First-principles data

compound, symmetry, case, functional, remark, result
In6GaP7, P1, "P-site Se (Se_P) (site 2 of 4), 1 out of 14", HSE06, doubtful: it includes the strain energy of another functional's geometry, energy of substitution 0.67 eV
Ta5Nb4Pd, P4/mmm, "(101)-oriented surface, slab thickness = 12.8 Å", optPBE-vdW, -, average DOS within approximately ±0.2 eV of the Fermi level 1.017 states/eV per atom
Zr3SiS8, P-3m1, -, r2SCAN+rVV10, -, calculated E_gap 0.00 eV
MnFe3, I4/mmm, "(100)-oriented surface, slab thickness = 3.4 Å", HSE06, -, calculated E_gap 0.00 eV
Al2TaNbO8, Cm, -, SevenNet-l3i5 (machine-learned potential), -, formation energy per atom -2.85 eV per atom
PdSnS, P213, -, PBEsol, -, average volume per atom 19.0 Å^3/atom
AgZn2BO4, I-42m, "(100)-oriented surface, slab thickness = 4.7 Å", HLE17, -, ionization potential 7.55 eV
Ca3Ga2Ge2, Immm, -, HSEsol, -, average DOS within approximately ±0.2 eV of the Fermi level 0.208 states/eV per atom
MnWO4, Cmcm, "neutral H at an interstitial site (H_i), periodic cell with 36 atoms", PBEsol+DMFT, not the ground state, largest lasting magnetic moment of any d shell in the paramagnetic regime 4.839 μ_B; highest instantaneous on-site magnetic moment of the d electrons 4.856 μ_B
Sn5Se4, P21/c, "neutral Se self-interstitial (Se_i), Sn-rich environment, 36 atoms per supercell", r2SCAN, doubtful: it includes the strain energy of another functional's geometry, formation enthalpy 1.89 eV
TlOCl, -, "Cl-site Br (Br_Cl) in a sheet, 1 out of 8", PBEsol, doubtful, electron affinity χ 6.20 eV
Sc3ZrN4, Cmmm, "neutral Sc vacancy (site 2 of 2), 32-atom cell", PBEsol, -, average DOS within approximately ±0.4 eV of the Fermi level 0.084 states/eV per atom
LiAlH4, I41/a, -, r2SCAN, doubtful, c 10.28 Å
IrAu8, I4/mmm, "(110) surface, 6.1 Å film", r2SCAN+SOC, doubtful: it includes the strain energy of another functional's geometry, surface energy γ 1.16 J/m2
Ba2SnTe3, C2/c, "(001) surface, 18.1 Å film", TM, -, ionization potential 3.93 eV
CsAuSe2S, C2/c, "neutral S vacancy, 30-atom cell, from the pure elements", MACE-MPA-0 (machine-learned potential), doubtful: it relaxed to a cell whose proportions differ from the given one's by over 8%, formation enthalpy 0.22 eV